Simulation summary

| compound | symmetry | system | theory | remark | result | measured |
|---|---|---|---|---|---|---|
| Al | Fm-3m | (132) surface, unreconstructed, vicinal to (111) | PBEsol | not checked against measurements | WF 4.18 eV | Al (Fm-3m): work function = 4.28 eV (clean metal electrode) |
| oxidative attack of H₂O₂ on the Ge–Te bond of the GeH₂(OH)–TeGeH₃ cluster model of GeTe in water | - | 3 additional explicit water molecules, 1 M etchant, stepwise oxidation, alternative to the lowest pathway found | ωB97M-V/C-PCM//B3LYP-D4 | this method missed its lab check; probably too high, as this functional overestimates saddles with a long O-O bond | overall free-energy barrier ΔG‡ (25 °C, largest climb from the reactants or any earlier minimum) 121.3 kJ mol⁻¹ | - |
| an isolated pair of neutral Ga and In atoms | - | lowest electronic state found, classical scattering by the repulsive part of the potential, In striking Ga at rest, by laboratory energy | scalar-relativistic r²SCAN | not checked against measurements | nuclear stopping cross-section S_n(E) at E = 265 eV 555 eV Å²; nuclear stopping cross-section S_n(E) at E = 794 eV 1080 eV Å²; nuclear stopping cross-section S_n(E) at E = 2647 eV 1960 eV Å²; nuclear stopping cross-section S_n(E) at E = 7940 eV 3100 eV Å² | - |
| amorphous SiO₂ surface model (OH coverage = 4.1 nm⁻²) | - | loss peak (mostly the O-H stretch of OH bonded to Si; the higher in wavenumber of 2 such) in the infrared difference spectrum (after less before, reacting groups only, field normal to the surface, 20 cm-1 line width) of the step O-H* + SiMe3Cl → O-SiMe2Cl* + CH4, simulation cell of 1.5 nm² | r²SCAN+rVV10 | such values missed their lab check in r2SCAN+rVV10; one small patch, and a learned potential made the glass; the product may have lower forms | harm. freq. 3861 cm-1 | - |
| aqueous cleavage of the Si-O bond of SiF2-O in the ring SiF2O(SiH2O)4 (a cluster model of SiO2) by OH⁻ | - | 3 added explicit waters, c(etchant) = 1 mol/L, along the associative path | r²SCAN-D4/SMD//B3LYP-D4 | this method missed its lab check; the change with temperature is unreliable | log₁₀(k_TST/s⁻¹) per bond (80 °C, [etchant] = 1 M) 4.6 | - |
| one Fe atom on free-standing single-layer 1H-MoS₂ with a lone substitutional Nb on one Mo position | - | - | rev-vdW-DF2 on r²SCAN+rVV10 geometries | the same calculation in r2SCAN+rVV10 missed its lab check | binding energy at the most stable site, relative to the free atom (positive = bound) 3.37 eV; relative energy of the deepest site (zero: adatom on pristine sheet) -1.09 eV | - |
| am-InGaZnO₄ | - | O atom (neighbours Ga at 1.89 Å (which has 4 O), Ga at 1.92 Å (4 O), In at 2.20 Å (5 O), Zn at 2.20 Å (5 O); 2.54 Å from the defect) at an O vacancy (charge +2; the missing O was bonded to 3 In and 1 Ga; nearest metals Ga at 2.2 Å, In at 2.2 Å, In at 2.3 Å, In at 2.6 Å and Ga at 3.4 Å), 1 eV smearing, energy calibration from the experimental ZnO peak position | r²SCAN with a full core hole | not checked against measurements; a learned potential made the glass | O K-edge absorption intensity at the top of peak 1 of 4 (as a cross section) 1.15 Mb; O K-edge absorption cross section at the 2nd of 4 peaks 0.85 Mb; absolute height of the 3rd of 4 oxygen K-edge absorption peaks 0.59 Mb; O K-edge NEXAFS peak height (absolute cross section, 4th of 4 peaks) 0.46 Mb | - |
| gas-phase reaction OsCp2 + NH3 → OsCp(NH2) + CpH | - | - | PBE0-D3(BJ) | not checked against measurements; the saddle lies below the separated products; the barrier from the reactants' complex may be much higher | one-step activation enthalpy at 298 K relative to the separated reactants 202.6 kJ mol⁻¹; entropy of the transition state relative to the separated reactants at 298 K and 1 bar, single step -131 J/(mol K) | - |
| threefold-coordinated Si atom with one dangling bond and three O neighbours, near the interface between SiO₂ and Si₀.₇₅Ge₀.₂₅(110) strained to the Si lattice | - | 4.3 Å into the amorphous SiO2 from interface 2, total charge 0, reaction: Si• + H2O → Si-OH + H | HSE06 | one path at one site in one model; an end point may not be fully relaxed; not checked against measurements | E_a,fwd 0.23 eV; activation energy for the reverse reaction, E_a,r 0.83 eV; ΔE_rxn -0.60 eV | - |
| sinoite (disilicon dinitride oxide) | - | Mo substitutional on Si | r²SCAN with HSE06 band edges | less sure for a partly filled d or f shell; the host's gap may be too narrow | ε(+2/+1) − E_v 1.17 eV; E_c − ε(+2/+1) 5.45 eV; ε(+1/0) − E_v 2.54 eV; E_c − ε(+1/0) 4.07 eV; ε(0/−1) − E_v 4.97 eV; E_c − ε(0/−1) 1.65 eV | - |
| aqueous-phase [Si(C₆H₄O₂)(OH)₃]− | - | trigonal bipyramidal, singlet, ligand bound by 2 phenolic O; ligand, in any protonation state: catecholate | B3LYP-D4/C-PCM with no outer waters | - | harmonic wavenumber of the highest-frequency mode 3839 cm-1 | - |
| polar orthorhombic (Pca21) HfO2 with Sc on 6.25% of the cation sites and Nb on 6.25% of the cation sites | - | stress-free, one quasi-random Hf28Sc2Nb2O64 cell, uniform polarization reversal with oxygen crossing the cation planes, through Pbcm | r²SCAN | the same calculation in r2SCAN+rVV10 missed its lab check; real films switch at far lower fields | intrinsic coercive field from max. dE/dP along the path, forward switching 18.0 MV/cm; E_c (intrinsic, max. path slope, backward) 17.8 MV/cm | - |
| bare Cu(111) | - | reaction EtI → I* + C2H5* (EtI = iodoethane), 0.88 nm² cell, gas at 10 Pa | transition-state theory on r²SCAN+rVV10 | this method missed its lab check on sticking probabilities; the product can fall back, so it assumes a further step that takes 1 s | log10 of the site-normalised net rate (s⁻¹) at 150 °C, parallel reactions not considered 4.3; log10 of the site-normalised net rate (s⁻¹) at 250 °C, parallel reactions not considered 4.2; log10 of the site-normalised net rate (s⁻¹) at 350 °C, parallel reactions not considered 2.6; log10 of the site-normalised net rate (s⁻¹) at 450 °C, parallel reactions not considered 0.6 | - |
| Si₄O₅N₂ in non-crystalline form | - | reaction Si-N + H2O → Si-OH + H-N of one molecule with one Si-N bond, at one 1.76 Å bond picked as typical, with the attacked Si bonded to 3 O and 1 N, and the leaving N to 3 Si at angles of 111° and 119° to the bond, in the product | r²SCAN+rVV10 | a learned potential made the glass | d(Si–N) between the attacked and leaving atoms 3.55 Å; Si–O distance (attacked atom to the molecule's O) 1.61 Å; distance between the O of the molecule and the transferred H 3.02 Å; N(leaving)–H(transferred) distance 1.02 Å | - |
| bare tungsten(110) | - | tetrakis(dimethylamido)molybdenum adsorbed on a full inhibitor layer of bis(dimethylamino)dimethylsilane (bound by SiMe2(NMe2)2 → SiC4H12N* + C2H6N*; 1.3 per nm²), less one molecule per cell,, supercell area of 1.48 nm² | rev-vdW-DF2//r²SCAN+rVV10 | not checked against measurements; the inhibitors move aside, over an unknown barrier | molecular adsorption energy (negative if bound) -2.70 eV | - |
| amorphous InZnO_x (In/Zn = 1/2) | - | Zn atom (neighbours O at 2.00, 2.05, 2.10, 2.19 and 2.24 Å; nearest metal Zn at 2.93 Å), pristine structure from quench run 2 | HSE06 ΔSCF on r²SCAN geometries | not checked against measurements; a learned potential made the glass | Zn 2p core-level shift (CLS) from the mean Zn binding energy in the pristine film -0.15 eV | - |
| hexagonal 4H polymorph of AgNbO₃ | - | stress-free, space group Ama2 | r²SCAN+rVV10 | not checked against measurements; the 4H hexagonal cell's phonons weren't tested | smallest of the lattice parameters a, b and c 5.686 Å; second-longest unit-cell edge 5.847 Å; longest lattice parameter 9.722 Å; volume per f.u. 70.60 Å3; largest deviation of an atom from its ideal position 2.43 Å | - |
| single adsorbed Mo atom on Mo(110) surface-alloyed with Zn to 25% of the top layer | - | - | r²SCAN+rVV10 | the added element's arrangement is assumed | ΔE for adatom–surface atom exchange -1.244 eV | - |
| oxygen vacancy in amorphous indium–gallium–zinc oxide (In:Ga:Zn atomic ratio 1:2:1) | - | simulation cell of 171 atoms, sample ID 8 | HSE06 | a learned potential made the glass; not checked against measurements; the RPA puts such levels lower in energy; corrected for the glass's own relaxation | (+2/0) charge transition level below the conduction band minimum, between the most stable site of each charge state 0.08 eV | - |
| initially bare rutile TiO2(110), after replacing 5.2 O per nm² by 2 Cl each | - | removal of one surface atom as TiCl4(g), 1.15 nm² cell | r²SCAN+rVV10 | not checked against measurements; a rebuilt layer, which a real surface needn't reach; an upper bound; sensitive to the slab's thickness | removal energy of the most easily removed site found, with surface species providing any ligands 3.14 eV | - |
| wet-etch step in which HCl in water breaks the Ga-As bond of the GaAs cluster model GaCl₂(H₂O)-AsH₂ | - | pathway via initial coordination of the entering group to the metal, an alternative to the lowest one located, 3 additional explicit waters, preassembled etchant at 1 mol/L | r²SCAN-D4/SMD//B3LYP-D4 | this method missed its lab check; the vibrations don't confirm a saddle; the metal has fewer neighbors than in many solids, so may react far more easily than its film; the metal may hold too few waters; ωB97M-V's barriers on metals are below measured ones | overall free-energy barrier ΔG‡ (25 °C, largest climb from the reactants or any earlier minimum) 29.6 kJ mol⁻¹ | - |
| RhSe₂ (rhodium diselenide) | Pnma, no. 62 | crystal structure from r²SCAN, cell edges b, c, a in order of increasing length | PBEsol + Boltzmann transport with a constant mean free path | not checked against measurements; it has a gap, or nearly one, in some functional, so may be no metal | transverse orbital magnetoresistance Δρ/ρ at Bλ = 100 T nm (averaged over three axes) 1.7 %; transverse orbital magnetoresistance Δρ/ρ at Bλ = 1000 T nm (averaged over three axes) 62 %; orbital Δρ/ρ (B ∥ I, three-axis average, Bℓ = 100 T nm) 0.62 %; orbital Δρ/ρ (B ∥ I, three-axis average, Bℓ = 1000 T nm) 11 % | - |
| gas-phase reaction C6H5NH2 + SiH(NH2)3 → H2 + Si(NH2)3(NHC6H5) | - | second reactant: a molecular model of a hydride on nitride; surface modeled: silicon nitride | transition-state theory with Eckart tunneling on PW6B95-D3(BJ)//ωB97X-D3(BJ) | not checked against measurements | log10 of the high-pressure-limit rate constant (cm³ molecule⁻¹ s⁻¹) at 100 °C -35.2; log10 of the high-pressure-limit rate constant (cm³ molecule⁻¹ s⁻¹) at 200 °C -31.3; log10 of the high-pressure-limit rate constant (cm³ molecule⁻¹ s⁻¹) at 300 °C -28.7; log10 of the high-pressure-limit rate constant (cm³ molecule⁻¹ s⁻¹) at 400 °C -26.8 | - |
| polar o-phase (Pca21) ZrO₂ (101) film with 8 layers of metal ions and vacuum on both sides | - | polar axis ∥ c, double-sided HCl adsorption at 3 per 37 Å² per face | r²SCAN on r²SCAN+rVV10 geometries | not checked against measurements; it may have no barrier to the lower form; sensitive to the arrangement of H; only metastable | electron potential energy in vacuum outside the positive polar surface minus that outside the negative one -0.38 eV | - |
| O–As pair (neutral atoms, isolated) | - | lowest electronic state identified | scalar-relativistic r²SCAN | - | HOMO energy at 1 Å -3.09 eV; HOMO energy at 1.1 Å -3.29 eV; HOMO energy at 1.2 Å -3.57 eV; HOMO energy at 1.3 Å -3.89 eV; HOMO energy at 1.4 Å -4.22 eV | - |
| Si (elemental silicon) | - | vanadium in an interstitial position, charge 0, spin 5/2, about Td symmetry, nucleus: Si with 4 Si at 2.35 to 2.36 Å, 8.18 Å from the atom with the most spin, mean of 12 alike | PBEsol on HSE06 geometries | the ground state is unsure; the isotropic part lacks core polarization | Fermi-contact hyperfine coupling a for silicon-29 -1.72 MHz; axial component b of the ²⁹Si hyperfine tensor (A∥ = a + 2b) -0.13 MHz | - |
| reaction Ta((CH3)3CNH)N* → TaN* + (CH3)3CNH* on N-terminated ε-TaN(10-11) | - | - | r²SCAN+rVV10//rev-vdW-DF2 | the same calculation in rev-vdW-DF2 missed its lab check; an earlier saddle may be higher | forward barrier E_a,fwd, referenced to the adsorbed reactant 0.77 eV | - |
| Cu₂O(100) with 5.6 bridging OH/nm² (model of native copper oxide) | - | reaction MoF6 → MoF5* + F*, in-plane cell area 1.43 nm², pressure of the gas 10 Pa | transition-state theory on optB88-vdW//r²SCAN+rVV10 | r2SCAN+rVV10 missed its lab check on sticking probabilities; a spin crossing wasn't calculated; a structure isn't fully relaxed; an electron probably moves on adsorption; the adsorbed molecule is an ion; the product can fall back, so it assumes a further step that takes 1 s; with estimated vibrations | log10 of the site-normalised net rate (s⁻¹) at 150 °C, parallel reactions not considered -6.9; log10 of the site-normalised net rate (s⁻¹) at 250 °C, parallel reactions not considered -5.9; log10 of the site-normalised net rate (s⁻¹) at 350 °C, parallel reactions not considered -5.7; log10 of the site-normalised net rate (s⁻¹) at 450 °C, parallel reactions not considered -6.6 | - |
| antipolar Pbca phase of HfO₂ with Sc substituted on 6.25% of the cation sites and 1.56% of the O sites vacant for charge compensation | - | film constrained in plane to the (001) net of the polar phase, biaxially strained by -3%, own lowest-energy orientation, alloy modeled by one Hf₃₀Sc₂O₆₃ SQS | r²SCAN | not checked against measurements | minimum pseudocubic lattice parameter 4.879 Å; middle pseudocubic lattice parameter 5.083 Å; longest pseudocubic lattice constant 5.273 Å | - |
| gas-phase dissociative electron attachment e⁻ + CH2C≡CH → CH2C + CH⁻ | - | parent molecule: propargyl radical | CCSD(T)//ωB97X-D3(BJ) | not checked against measurements | reaction threshold energy from thermochemistry at 0 K 5.44 eV | - |
| amorphous HfF₄ (a-HfF₄) | - | reaction Hf(C2H5)2* + F* + C2H6(g) → Hf(C2H5)3* + HF(g) at a top Hf atom (originally bonded to 6 F), cell area 1.39 nm² | r²SCAN+rVV10 | not checked against measurements; one site of one small amorphous model | energy of reaction for ligand uptake 2.95 eV | - |
| gaseous bis(hexafluoroacetylacetonato)palladium (Pd(hfac)2) | - | O atom (bonded to C and Pd; one of 4 alike), isolated gas-phase molecule | r²SCAN ΔSCF on r²SCAN+rVV10 geometries | its lab check passed, but lacked some of these elements | oxygen 1s ionisation energy referred to the vacuum level and calibrated against one measured line 538.97 eV; O 1s chemical shift referenced to the oxygen atom bonded to 2 H in the free H₂O molecule -0.93 eV; O 1s initial-state shift vs. O bound to 2 H in H₂O(g) 2.09 eV; final-state component ΔE_final of the O 1s shift from O bonded to 2 H in H₂O gas -3.02 eV | - |